Simulation summary

Within DFT (PBE), a (110)-oriented surface of tetragonal CoRu intermetallic in P4/mmm, tetragonal (7.2 Å thin film) (remark: doubtful: it includes the strain energy of another functional's geometry) is found to have a surface formation energy of 2.90 J/m2.

Within RPBE, the point defect Se<sub>Cl</sub> in tetragonal Sr<sub>2</sub>H<sub>2</sub>ClBr in P4mm, tetragonal (site fraction 1/4) is found to have a calculated max. energy gap near E<sub>F</sub> of 2.781 eV and a calculated HOMO-LUMO gap of 0.000 eV.

A (001)-oriented surface of B1 NaCl (14.0 Å thin film) was studied in SCAN (remark: doubtful: it includes the strain energy of another functional's geometry), where its surface formation energy equals 0.21 J/m2. As measured, the (001) surface of NaCl (Fm-3m) has a surface energy of 0.3 J/m² ((001) face, extrapolated to 0 K, cleavage or contact angle).

Within DFT (PBE), monoclinic Zr<sub>2</sub>Pt<sub>2</sub>Si<sub>3</sub>Ge in Pm, monoclinic is found to have a Si–neighbour distance averaged over the 10 closest atoms of 2.751 Å and a Ge–neighbour distance averaged over the 10 closest atoms of 2.800 Å.

Zn2Ga2InAlO8 in C2/m was studied in DFT (PBEsol) (remark: doubtful), where its m<sub>h</sub>* (harmonic average over directions) equals 2.367 m0.

NiAs in Cmc21 was studied in DFT (PBE) (remark: doubtful: it includes the strain energy of another functional's geometry), where its formation energy equals -0.28 eV/atom. As measured, NiAs (hexagonal, P63/mmc) has a formation enthalpy of -72 kJ/mol (298 K).

Within DFT (r2SCAN), a (100)-oriented surface of monoclinic NbW<sub>2</sub>CN<sub>2</sub> in C2, monoclinic (12.1 Å thin film) is found to have an electronic density of states near the Fermi level (within about 0.2 eV) of 0.336 states/eV per atom.

A (11-20)-oriented surface of trigonal indium aluminum nitride InAl<sub>2</sub>N<sub>3</sub> in P3m1, trigonal (9.8 Å thin film) was studied in DFT (LDA), where its electron affinity χ equals 4.26 eV.

A sheet of VCrP2Se8 in C2 (2 layers) was studied in r²SCAN+rVV10, where its ionisation energy equals 5.42 eV.

A (110)-oriented surface of cubic vanadium hafnium silicide V<sub>2</sub>HfSi in Fm-3m, cubic (6.5 Å thin film) was studied in DFT (PBE) (remark: doubtful), where its vacuum work function equals 3.85 eV.

The point defect Si<sub>Ga</sub> in a sheet of GaTeCl (site fraction 1/12) was studied in HSE06@PBE, where its calculated max. energy gap near E<sub>F</sub> equals 1.669 eV, its calculated HOMO-LUMO gap equals 0.942 eV, its net μ<sub>spin</sub> per cell equals 1 μ_B and its maximum local spin moment equals 0.155 μ_B.

The point defect Fe<sub>W</sub> (site 1 of 4) in monoclinic W<sub>4</sub>SeTe<sub>7</sub> in Pm, monoclinic (site fraction 1/8) was studied in rev-vdW-DF2, where its net μ<sub>spin</sub> per cell equals 2.001 μ_B and its maximum local spin moment equals 1.921 μ_B.

Within MACE-MPA-0 (machine-learned potential), CuAu-ordered AlGaAs<sub>2</sub> in P-4m2, tetragonal is found to have a compression modulus of 74 GPa.

A free-standing 2D crystal of rhombohedral BiSbSeTe<sub>2</sub> in R3m, rhombohedral (2-layer stack) was studied in PBE+D3(BJ), where its conduction-band effective mass equals 0.09 m0.

monoclinic Sb<sub>4</sub>Se<sub>3</sub>Te<sub>2</sub>S in Pm, monoclinic was studied in PBE+D3(BJ), where its G<sub>VRH</sub> equals 23.69 GPa, its Hill-averaged Young's modulus equals 58.55 GPa, its highest Γ-point phonon frequency of the simulation cell equals 224.9 cm^-1, its energy of mixing ΔE<sub>mix</sub> (reference states: Sb<sub>4</sub>Se<sub>3</sub>Te<sub>3</sub> and Sb<sub>4</sub>Se<sub>3</sub>S<sub>3</sub>, both in space group P2/m) equals 16.09 meV/atom and its Voigt-Reuss-Hill Poisson ratio ν<sub>VRH</sub> equals 0.236.

Within DFT (r2SCAN), a (10-10)-oriented surface of stage-1 LiC<sub>6</sub> (3.7 Å thin film) is found to have a vacuum work function of 6.43 eV.

Within DFT (PBE), a (100)-oriented surface of MnP-type ZrTe in Pnma, orthorhombic (3.7 Å thin film) is found to have an average distance from each atom to its closest neighbor of 2.898 Å, a separation of the film's two opposite outermost atomic planes of 3.430 Å and a smallest interatomic separation of 2.898 Å.

Within DFT (PBEsol), Si5C3SnGe in Cm (remark: doubtful: the cell and its end members may not have kept one structure) is found to have an energy of mixing ΔE<sub>mix</sub> (reference states: Si<sub>5</sub>C<sub>3</sub>Ge<sub>2</sub> and Si<sub>5</sub>C<sub>3</sub>Sn<sub>2</sub>, both in space group Cm) of 13.61 meV/atom.

A (100)-oriented surface of orthorhombic SnGeO<sub>4</sub> in Cmmm, orthorhombic (12.9 Å thin film) was studied in DFT (PBEsol), where its ionisation energy equals 8.00 eV.

tetragonal cobalt nickel sulfide CoNi<sub>2</sub>S<sub>4</sub> in I4<sub>1</sub>/amd, tetragonal was studied in DFT (r2SCAN), where its electronic density of states near the Fermi level (within about 0.4 eV) equals 0.451 states/eV per atom.

Within DFT (PBEsol), MgCdTe2 in P3m1 is found to have a V/N of 33.8 Å³ per atom.

Within DFT (PBE), a (101)-oriented surface of CuAl2-type Ta<sub>2</sub>Ni (7.7 Å thin film) is found to have an electronic density of states near the Fermi level (within about 0.2 eV) of 1.194 states/eV per atom.

orthorhombic lead zirconium titanium oxide Pb<sub>2</sub>ZrTiO<sub>6</sub> in Amm2, orthorhombic was studied in DFT (r2SCAN) (remark: doubtful), where its conduction-band effective mass equals 1.05 m0.

A free-standing 2D crystal of orthorhombic zirconium molybdenum sulfide ZrMoS<sub>4</sub> in Pmmn, orthorhombic (1 layer thick) was studied in MACE-MPA-0 (machine-learned potential) (remark: doubtful: it includes the strain energy of another functional's geometry), where its formation energy equals -1.06 eV/atom.

The point defect N<sub>i</sub><sup>0</sup> in δ′-NbN (supercell size: 36 atoms) was studied in DFT (PBE), where its electronic density of states near the Fermi level (within about 0.4 eV) equals 0.204 states/eV per atom.

Within SevenNet-l3i5 (machine-learned potential), monoclinic MgZn<sub>3</sub>Ge<sub>4</sub>O<sub>12</sub> in C2, monoclinic is found to have a compression modulus of 62 GPa.

A (110)-oriented surface of cubic Au in Fm-3m, cubic (17.3 Å thin film) was studied in PBEsol+D3(BJ), where its electronic density of states near the Fermi level (within about 0.2 eV) equals 0.285 states/eV per atom.

Within GFN1-xTB (tight binding), monoclinic Si<sub>8</sub>Ge<sub>7</sub>Sn in Cm, monoclinic is found to have a calculated HOMO-LUMO gap of 0.000 eV.

Within PW91, Ta in Im-3m is found to have an electronic density of states near the Fermi level (within about 0.4 eV) of 1.286 states/eV per atom.

A (100)-oriented surface of tetragonal YZnAsO in P4/nmm, tetragonal (7.9 Å thin film) was studied in HSE06@PBE, where its electron affinity χ equals 2.50 eV.

Within WC, cubic cadmium oxide CdO in F-43m, cubic is found to have a v<sub>L</sub> (polycrystal) of 4.516 km s⁻¹, a polycrystalline shear wave velocity of 1.571 km s⁻¹ and a Debye temperature Θ<sub>D</sub> from the average sound velocity of 210.0 K. Experiment gives CdO (cubic, Fm-3m) a Debye temperature of 415 K.

Within PBE+D3(BJ), a free-standing 2D crystal of rhombohedral Sb<sub>2</sub>Se<sub>2</sub>Te in R-3m, rhombohedral (2-layer stack) is found to have a cleavage energy E<sub>cl</sub> of 0.43 J/m2.